First-principles data

Co2FeAl in P4/mmm, No. 123 was studied in r2SCAN, where its volume equals 11.4 Å³ per atom.

Within r2SCAN, Ta31Sb4Se5 in P4, No. 75 is found to have a volume of 18.9 Å³ per atom.

Within r2SCAN, Hf2In in P6_3/mmc, No. 194 is found to have a volume of 21.6 Å³ per atom.

Within r2SCAN, HgSi7(P2O7)8 in P-3, No. 147 is found to have a volume of 11.7 Å³ per atom.

Na2Ta7Nb2C9 in I4/mmm, No. 139 was studied in r2SCAN, where its volume equals 13.0 Å³ per atom.

ZnAl6GeP8 in Pmn2_1, No. 31 was studied in r2SCAN, where its volume equals 20.4 Å³ per atom.

Within r2SCAN, Y5Pt3 in P6_3/mcm, No. 193 is found to have a volume of 23.9 Å³ per atom.

Within r2SCAN, Ru15RhSi16 in Fm-3m, No. 225 is found to have a volume of 12.4 Å³ per atom.